TASK on r2SCAN geometries gives the I3 (T2) stacking fault on (0001) in SiC (P63mc) (repeated every 50 Å) (remark: not checked against measurements; a shift away from the gap comes only from the repetition) a calculated decrease in band gap of 0.000 eV, a valence band maximum relative to that of the perfect crystal of 0.044 eV and a conduction band minimum relative to that of the pristine bulk of 0.044 eV.
TASK on r2SCAN geometries predicts that the coherent twin boundary with (111) as the twin plane in aluminum antimonide (F-43m) (rotational twin, 3% out-of-plane tensile strain, constant-stress energetics (work against the stress included), periodic array with 36 Å spacing) (remark: not checked against measurements; a shift away from the gap comes only from the repetition) has a calculated decrease in band gap of -0.016 eV, a valence band maximum relative to that of the perfect crystal of 0.010 eV and a conduction band minimum relative to that of the pristine bulk of 0.026 eV.
r2SCAN predicts that the four-layer hexagonal inclusion on (111) in gallium arsenide (F-43m) (for the pair of interfaces, repeat distance 52 Å) (remark: not checked against measurements; a shift away from the gap comes only from the repetition) has a calculated decrease in band gap of 0.029 eV, a valence band maximum relative to that of the perfect crystal of 0.046 eV and a conduction band minimum relative to that of the pristine bulk of 0.018 eV.
HSE06 on r2SCAN geometries predicts that the intrinsic stacking fault on (111) in C (Fd-3m) (under 2% tensile biaxial strain in the plane, repeated every 47 Å) (remark: not checked against measurements; a shift away from the gap comes only from the repetition) has a calculated decrease in band gap of 0.019 eV, a valence band maximum relative to that of the perfect crystal of 0.046 eV and a conduction band minimum relative to that of the pristine bulk of 0.028 eV.